Crystal  System  Theory  Remark  Result
amorphous indium zinc oxide with an atomic In:Zn ratio of 2:1  O atom (neighbours In at 2.07 Å (which has 6 O), In at 2.09 Å (5 O), In at 2.11 Å (6 O)), defect-free, quenched sample 2, 1 eV broadening, energy scale calibrated to ZnO's measured peak  r²SCAN with half a core hole  such values missed their lab check; a learned potential made the glass  rising-edge energy at 0.25 Mb in the O K-edge absorption spectrum 530.87 eV; centroid energy of the O K-edge absorption spectrum between 528 and 548 eV 538.50 eV; energy of the 1st of 3 peaks in the oxygen K-edge X-ray absorption spectrum 532.9 eV; absorption peak position E_peak at the O K edge (peak 2 of 3) 536.2 eV; E_peak (O K-edge absorption, peak 3 of 3) 540.8 eV
amorphous In-Ga-Zn-O (In:Ga:Zn = 1:3:6)  hydroxyl's O at interstitial H (charge +1)  r²SCAN with a full core hole  such values missed their lab check; a learned potential made the glass; some sites aren't minima in HSE06; some sites include a lasting rearrangement of the glass  site-averaged oxygen K-edge X-ray absorption onset for the 3 atoms bound to 1 indium and 1 zinc (taken at 0.25 Mb after 1 eV broadening and calibration to the experimental peak of ZnO) 533.10 eV; site-averaged oxygen K-edge X-ray absorption onset for the 6 atoms bound to 1 indium and 2 zinc (taken at 0.25 Mb after 1 eV broadening and calibration to the experimental peak of ZnO) 533.39 eV; mean O K-edge absorption onset over the 8 sites bonded to 3 Zn (cross-section threshold 0.25 Mb, 1 eV broadening, calibrated to the measured ZnO peak) 533.83 eV; centroid of the O K-edge X-ray absorption spectrum between 528 and 548 eV, broadened by 1 eV, aligned to the experimental peak of ZnO and averaged over 31 sites 539.51 eV; O K-edge absorption centroid (528–548 eV, 1 eV broadening, calibrated to the measured ZnO peak, minimum over 31 sites) 539.03 eV; highest of 31 site-resolved oxygen K-edge absorption centroids (taken from 528 to 548 eV, spectra broadened by 1 eV and calibrated to the experimental ZnO peak) 539.90 eV
amorphous indium gallium oxide with an atomic In:Ga ratio of 1:2  O atom (neighbours Ga at 1.85 Å (which has 4 O), Ga at 1.89 Å (4 O), Ga at 1.96 Å (5 O)), defect-free, quenched sample 2, 1 eV broadening, energy scale calibrated to ZnO's measured peak  LAK with a full core hole on r²SCAN geometries  such values missed their lab check; a learned potential made the glass  rising-edge energy at 0.25 Mb in the O K-edge absorption spectrum 532.67 eV; centroid energy of the O K-edge absorption spectrum between 528 and 548 eV 538.86 eV; energy of the 1st of 3 peaks in the oxygen K-edge X-ray absorption spectrum 534.3 eV; absorption peak position E_peak at the O K edge (peak 2 of 3) 537.0 eV; E_peak (O K-edge absorption, peak 3 of 3) 540.8 eV
amorphous In-Ga oxide (In:Ga = 1:1)  O atom (neighbours Ga at 1.79 Å (which has 4 O), In at 2.11 Å (5 O), In at 2.12 Å (6 O)), defect-free, quenched sample 5, 1 eV broadening, energy scale calibrated to ZnO's measured peak  r²SCAN with half a core hole  such values missed their lab check; a learned potential made the glass  rising-edge energy at 0.25 Mb in the O K-edge absorption spectrum 531.90 eV; centroid energy of the O K-edge absorption spectrum between 528 and 548 eV 538.75 eV; energy of the 1st of 4 peaks in the oxygen K-edge X-ray absorption spectrum 534.0 eV; absorption peak position E_peak at the O K edge (peak 2 of 4) 536.6 eV; E_peak (O K-edge absorption, peak 3 of 4) 538.4 eV; O K-edge XAS peak position (4th of 4 peaks) 541.2 eV
amorphous indium zinc oxide with an atomic In:Zn ratio of 1:2  O atom (neighbours Zn at 2.03 Å (which has 4 O), Zn at 2.06 Å (4 O), Zn at 2.11 Å (5 O), In at 2.38 Å (6 O)), defect-free, quenched sample 1, 1 eV broadening, energy scale calibrated to ZnO's measured peak  LAK with a full core hole on r²SCAN geometries  such values missed their lab check; a learned potential made the glass  rising-edge energy at 0.25 Mb in the O K-edge absorption spectrum 531.40 eV; centroid energy of the O K-edge absorption spectrum between 528 and 548 eV 537.80 eV; energy of the 1st of 3 peaks in the oxygen K-edge X-ray absorption spectrum 534.0 eV; absorption peak position E_peak at the O K edge (peak 2 of 3) 536.9 eV; E_peak (O K-edge absorption, peak 3 of 3) 544.7 eV
amorphous indium zinc oxide with an atomic In:Zn ratio of 1:1  O atom (neighbours Zn at 1.93 Å (which has 4 O), Zn at 1.97 Å (4 O), In at 2.11 Å (6 O), Zn at 2.11 Å (4 O)), defect-free, quenched sample 5, 1 eV broadening, energy scale calibrated to ZnO's measured peak  r²SCAN with a full core hole  such values missed their lab check; a learned potential made the glass  rising-edge energy at 0.25 Mb in the O K-edge absorption spectrum 532.17 eV; centroid energy of the O K-edge absorption spectrum between 528 and 548 eV 538.40 eV; O K-edge XAS peak position (only peak) 535.5 eV
low-density amorphous InGaZnO4 (5.24 g/cm³)  O atom (neighbours Ga at 1.81 Å (which has 4 O), In at 2.06 Å (5 O), In at 2.11 Å (6 O); 2.13 Å from the defect) at an O vacancy (charge +2; the missing O was bonded to 1 In, 1 Ga and 1 Zn; nearest metals Ga at 2.4 Å, In at 2.5 Å, Zn at 2.6 Å, Ga at 2.8 Å and Zn at 3.3 Å), 1 eV broadening, energy scale calibrated to ZnO's measured peak  r²SCAN with half a core hole  such values missed their lab check; a learned potential made the glass  rising-edge energy at 0.25 Mb in the O K-edge absorption spectrum 531.97 eV; centroid energy of the O K-edge absorption spectrum between 528 and 548 eV 538.87 eV; energy of the 1st of 3 peaks in the oxygen K-edge X-ray absorption spectrum 534.2 eV; absorption peak position E_peak at the O K edge (peak 2 of 3) 536.6 eV; E_peak (O K-edge absorption, peak 3 of 3) 540.0 eV
amorphous In-Ga-Zn-O (In:Ga:Zn = 2:1:3)  O atom (neighbours Ga at 1.79 Å (which has 4 O), In at 2.13 Å (5 O), In at 2.17 Å (4 O); 2.68 Å from the defect) at an O vacancy (charge 0; the missing O was bonded to 1 In, 2 Ga and 1 Zn; nearest metals Ga at 1.5 Å, In at 1.9 Å, Zn at 2.0 Å, Ga at 2.4 Å and In at 3.2 Å), 1 eV broadening, energy scale calibrated to ZnO's measured peak  LAK with a full core hole on r²SCAN geometries  such values missed their lab check; a learned potential made the glass  rising-edge energy at 0.25 Mb in the O K-edge absorption spectrum 531.50 eV; centroid energy of the O K-edge absorption spectrum between 528 and 548 eV 538.48 eV; energy of the 1st of 4 peaks in the oxygen K-edge X-ray absorption spectrum 533.0 eV; absorption peak position E_peak at the O K edge (peak 2 of 4) 536.0 eV; E_peak (O K-edge absorption, peak 3 of 4) 538.0 eV; O K-edge XAS peak position (4th of 4 peaks) 541.8 eV
amorphous gallium zinc oxide with an atomic Ga:Zn ratio of 1:5  O atom (of a hydroxyl; neighbours Zn at 1.92 Å (which has 4 O), Zn at 1.95 Å (4 O); H at 0.991 Å; 0.99 Å from the defect) at interstitial H (charge +1; as a hydroxyl; nearest metals Zn at 2.5 Å, Zn at 2.5 Å, Zn at 2.6 Å, Zn at 2.8 Å and Zn at 2.9 Å), 1 eV broadening, energy scale calibrated to ZnO's measured peak  r²SCAN with a full core hole  such values missed their lab check; a learned potential made the glass; includes a lasting rearrangement of the glass  rising-edge energy at 0.25 Mb in the O K-edge absorption spectrum 533.34 eV; centroid energy of the O K-edge absorption spectrum between 528 and 548 eV 539.50 eV; energy of the 1st of 2 peaks in the oxygen K-edge X-ray absorption spectrum 535.1 eV; absorption peak position E_peak at the O K edge (peak 2 of 2) 538.6 eV
amorphous indium zinc oxide with an atomic In:Zn ratio of 5:1  O atom (neighbours Zn at 2.09 Å (which has 4 O), In at 2.11 Å (5 O), Zn at 2.15 Å (5 O), In at 2.17 Å (6 O)), defect-free, quenched sample 3, 1 eV broadening, energy scale calibrated to ZnO's measured peak  r²SCAN with half a core hole  such values missed their lab check; a learned potential made the glass  rising-edge energy at 0.25 Mb in the O K-edge absorption spectrum 531.37 eV; centroid energy of the O K-edge absorption spectrum between 528 and 548 eV 538.22 eV; energy of the 1st of 3 peaks in the oxygen K-edge X-ray absorption spectrum 533.9 eV; absorption peak position E_peak at the O K edge (peak 2 of 3) 536.7 eV; E_peak (O K-edge absorption, peak 3 of 3) 539.7 eV
amorphous In-Ga-Zn-O (In:Ga:Zn = 5:1:6)  O atom (neighbours Zn at 2.01 Å (which has 4 O), Zn at 2.03 Å (4 O), In at 2.04 Å (5 O), In at 2.18 Å (6 O)), defect-free, quenched sample 7, 1 eV broadening, energy scale calibrated to ZnO's measured peak  LAK with a full core hole on r²SCAN geometries  such values missed their lab check; a learned potential made the glass  rising-edge energy at 0.25 Mb in the O K-edge absorption spectrum 531.71 eV; centroid energy of the O K-edge absorption spectrum between 528 and 548 eV 538.43 eV; energy of the 1st of 3 peaks in the oxygen K-edge X-ray absorption spectrum 533.8 eV; absorption peak position E_peak at the O K edge (peak 2 of 3) 539.2 eV; E_peak (O K-edge absorption, peak 3 of 3) 541.9 eV
amorphous In-Ga-Zn-O (In:Ga:Zn = 4:1:1)  O atom (of a hydroxyl; neighbours Ga at 1.92 Å (which has 5 O), In at 2.08 Å (5 O); H at 0.980 Å; 0.98 Å from the defect) at interstitial H (charge +1; as a hydroxyl; nearest metals Zn at 2.3 Å, Ga at 2.5 Å, In at 2.6 Å, In at 3.4 Å and In at 3.4 Å), 1 eV broadening, energy scale calibrated to ZnO's measured peak  LAK with a full core hole on r²SCAN geometries  such values missed their lab check; a learned potential made the glass; includes a lasting rearrangement of the glass  rising-edge energy at 0.25 Mb in the O K-edge absorption spectrum 533.42 eV; centroid energy of the O K-edge absorption spectrum between 528 and 548 eV 539.49 eV; energy of the 1st of 2 peaks in the oxygen K-edge X-ray absorption spectrum 536.9 eV; absorption peak position E_peak at the O K edge (peak 2 of 2) 538.8 eV
amorphous In-Ga-Zn oxide (In:Ga:Zn = 5:1:3)  random O atom, defect-free  LAK with a full core hole on r²SCAN geometries  such values missed their lab check; a learned potential made the glass  ⟨E_onset⟩ of the O K edge (mean of 48 sites, σ_abs = 0.25 Mb, broadening 1 eV, aligned to exp. ZnO peak) 531.72 eV; O K-edge XANES onset energy (minimum across 48 sites, 0.25 Mb cross-section criterion, 1 eV broadening, energy scale aligned with the measured ZnO peak) 530.94 eV; highest O K-edge XAS onset energy among 48 sites (at a cross section of 0.25 Mb, broadened by 1 eV, aligned to the experimental ZnO peak) 533.01 eV; standard deviation (1σ) of the O K-edge absorption onset over 48 sites 0.45 eV; site-averaged oxygen K-edge X-ray absorption onset for the 6 atoms bound to 2 indium and 1 gallium (taken at 0.25 Mb after 1 eV broadening and calibration to the experimental peak of ZnO) 531.90 eV
amorphous In-Ga-Zn oxide (In:Ga:Zn = 2:1:1)  O atom (of those within 4 Å) whose 1s level changes most at an O vacancy (charge +2)  LAK with a full core hole on r²SCAN geometries  such values missed their lab check; a learned potential made the glass; some sites aren't minima in HSE06; some sites include a lasting rearrangement of the glass  ⟨E_onset⟩ of the O K edge (mean of 34 sites, σ_abs = 0.25 Mb, broadening 1 eV, aligned to exp. ZnO peak) 531.64 eV; O K-edge XANES onset energy (minimum across 34 sites, 0.25 Mb cross-section criterion, 1 eV broadening, energy scale aligned with the measured ZnO peak) 530.07 eV; highest O K-edge XAS onset energy among 34 sites (at a cross section of 0.25 Mb, broadened by 1 eV, aligned to the experimental ZnO peak) 532.72 eV; standard deviation (1σ) of the O K-edge absorption onset over 34 sites 0.50 eV; site-averaged oxygen K-edge X-ray absorption onset for the 4 atoms bound to 2 indium and 1 gallium (taken at 0.25 Mb after 1 eV broadening and calibration to the experimental peak of ZnO) 531.71 eV; O K-edge XAS onset energy averaged over the 4 sites coordinated by 2 In, 1 Ga and 1 Zn (at a cross section of 0.25 Mb, broadened by 1 eV, aligned to the experimental ZnO peak) 531.90 eV
amorphous Ga-Zn oxide (Ga:Zn = 5:1)  O atom (neighbours Ga at 1.78 Å (which has 4 O), Zn at 1.95 Å (5 O), Zn at 1.97 Å (4 O); 3.54 Å from the defect) at an O vacancy (charge 0; the missing O was bonded to 3 Ga and 1 Zn; nearest metals Ga at 1.6 Å, Ga at 1.8 Å, Ga at 2.1 Å, Zn at 2.7 Å and Ga at 3.5 Å), 1 eV broadening, energy scale calibrated to ZnO's measured peak  r²SCAN with a full core hole  such values missed their lab check; a learned potential made the glass  rising-edge energy at 0.25 Mb in the O K-edge absorption spectrum 532.02 eV; centroid energy of the O K-edge absorption spectrum between 528 and 548 eV 538.84 eV; energy of the 1st of 3 peaks in the oxygen K-edge X-ray absorption spectrum 534.7 eV; absorption peak position E_peak at the O K edge (peak 2 of 3) 540.3 eV; E_peak (O K-edge absorption, peak 3 of 3) 544.0 eV
amorphous indium zinc oxide with an atomic In:Zn ratio of 1:5  O atom (neighbours Zn at 2.07 Å (which has 3 O), Zn at 2.11 Å (5 O), Zn at 2.11 Å (4 O), Zn at 2.14 Å (4 O), In at 2.24 Å (6 O); 2.58 Å from the defect) at an O vacancy (charge 0; the missing O was bonded to 4 Zn; nearest metals Zn at 1.7 Å, Zn at 1.7 Å, Zn at 1.8 Å, Zn at 2.4 Å and Zn at 3.2 Å), 1 eV broadening, energy scale calibrated to ZnO's measured peak  r²SCAN with half a core hole  such values missed their lab check; a learned potential made the glass  rising-edge energy at 0.25 Mb in the O K-edge absorption spectrum 531.72 eV; centroid energy of the O K-edge absorption spectrum between 528 and 548 eV 538.42 eV; energy of the 1st of 2 peaks in the oxygen K-edge X-ray absorption spectrum 533.9 eV; absorption peak position E_peak at the O K edge (peak 2 of 2) 537.4 eV